Ba2SrFe2O6 (space group I4/mmm) by r²SCAN+U => density of states effective mass for electrons 1.3 m0, N$_c$ at 300 K 3.8e+19 cm⁻³, CB1–CB2 separation within the CBM spin channel 0.29 eV, effective mass of a hole (m*$_h$) 1.3 m0, m$_{dh}$* 6.2 m0, effective density of states in the valence band at 300 K 3.9e+20 cm⁻³
TiNa$_2$Sb$_2$Se$_6$ (space group C2/m, No. 12) by r²SCAN+rVV10 => density of states effective mass for electrons 7.6 m0, N$_c$ at 300 K 5.3e+20 cm⁻³, CB1–CB2 separation 0.00 eV, effective mass of a hole (m*$_h$) 0.20 m0, m$_{dh}$* 0.64 m0, effective density of states in the valence band at 300 K 1.3e+19 cm⁻³
C17H11BrN2 (space group P-1) by r²SCAN+rVV10 => density of states effective mass for electrons 3.2 m0, N$_c$ at 300 K 1.4e+20 cm⁻³, CB1–CB2 separation 0.34 eV, effective mass of a hole (m*$_h$) 5.3 m0, m$_{dh}$* 6.0 m0, effective density of states in the valence band at 300 K 3.7e+20 cm⁻³
AmS$_2$O$_9$ (space group P-1, No. 2) by r²SCAN => density of states effective mass for electrons 12 m0, N$_c$ at 300 K 1.1e+21 cm⁻³, CB1–CB2 separation within the CBM spin channel 0.02 eV, absolute energy difference between the majority- and minority-spin conduction band edges 0.84 eV, effective mass of a hole (m*$_h$) 14 m0, m$_{dh}$* 9.9 m0